Calculated properties

Crystal; Space group; System; Theory; Remark; WF [eV]
CaMgY2; -; (110) film, around 8 Å in thickness, indices relative to the ordered structure's axes; DFT-HSE06; -; 3.07
CaZrP2; R3m; (11-20)-oriented surface, 9.4 Å thick film; DFT (LDA); -; 4.20
VMo2; -; (010) film, roughly 11 Å in thickness, corresponding to a {110} face of the cubic parent; rMS-RPBEl; -; 4.43
MgSc3Zn; -; (010) film, film thickness ca. 10 Å, Miller indices {001} referred to the underlying tetragonal lattice; DFT-HSE06; -; 3.32
FeCo2B; -; (010) film, around 10 angstroms thick, outermost cobalt swapped out for palladium; HSEsol; doubtful; 4.35
Sc3CuZn3Si2; P-62m; (10-10)-oriented surface, 22.1 Å thick film; DFT-r2SCAN; -; 3.45
Ba3Ag5; -; (110) film, around 9 angstroms thick, outermost barium swapped out for calcium; DFT-PBEsol; -; 3.03
Fe2PtAu; P4/mmm; (110)-oriented surface, 7.6 Å thick film; DFT-PBEsol; -; 5.01
LaIrIn2; Cmcm; (001)-oriented surface, 4.1 Å thick film; rev-vdW-DF2; -; 3.94
HfSe3; -; neutral Se vacancy (4-fold site) in a sheet, 32-atom cell; r²SCAN+SOC; doubtful; 5.48
Ca3Pd2Sn3; C2/m; (010)-oriented surface, 9.2 Å thick film; DFT-PBEsol; doubtful: the cells may differ in a second way, such as a distortion that only some of them made, so their differences needn't come from the stated change; 3.08
YAuIn; P-62m; (10-10)-oriented surface, 13.2 Å thick film; DFT (LDA); -; 3.27
VPdS2; P-6m2; (11-20)-oriented surface, 6.1 Å thick film; DFT-PBEsol; -; 4.71
TiNb2Ru3; P-3m1; (10-10) surface, 11.4 Å film; DFT-PBEsol; -; 3.99
CaCu2Al2; P4/nmm; (100)-oriented surface, 6.2 Å thick film; DFT-HSE06; -; 3.68
NbNiSn; F-43m; (110)-oriented surface, 12.6 Å thick film; r²SCAN+rVV10; -; 4.67
CrIrNi; P21/m; (010)-oriented surface, 10.4 Å thick film; DFT-r2SCAN; -; 5.24
Ti5In6; Immm; (001) surface, 13.2 Å film; OFR2; -; 3.90
BaMg; -; (101) film, approximately 12 Å thick; DFT-HSE06; -; 2.45
TiPt2Zn2; C2/m; (001)-oriented surface, 13.3 Å thick film; r²SCAN+SOC; -; 4.63
MgGa; P-6m2; (11-20)-oriented surface, 9.5 Å thick film; HSE12; doubtful; 3.32
CuIrS2; -; (11-20) film, film thickness ~14 Å, plane indexed on the ordered lattice, Ti replacing the outermost Ir atoms; BLYP; -; 4.11
SrAg2GaS4; I-42m; (100) surface, 10.1 Å film; DFT-r2SCAN; -; 6.20
BaSrPtZn; R3m; (11-20)-oriented surface, 6.7 Å thick film; DFT (LDA); -; 2.93
SrMgAgSn2; I-4m2; (100) surface, 11.5 Å film; BEEF-vdW; -; 3.87
Sc3Ru2Ir; P4/mmm; (110)-oriented surface, 9.0 Å thick film; DFT-r2SCAN; -; 4.10
Cu8Sn; I4/mmm; (001)-oriented surface, 5.6 Å thick film; DFT-r2SCAN; doubtful; 4.41
Ca2LaRh; Cmcm; (110)-oriented surface, 7.5 Å thick film; DFT-PBEsol; -; 2.87
PtPd3Ag2; P21/m; (001) surface, 8.4 Å film; DFT-r2SCAN; -; 4.75
Ag2CuSnSe4; I-4; (100)-oriented surface, 14.7 Å thick film; DFT-PBEsol; -; 5.09
Sr2PdGa3; P-6m2; (11-20)-oriented surface, 4.3 Å thick film; DFT-r2SCAN; -; 3.20
Pd7Cu5; -; (100) film, ~7 Å thick ({10-10} of the parent hexagonal lattice); MGGAC; -; 5.00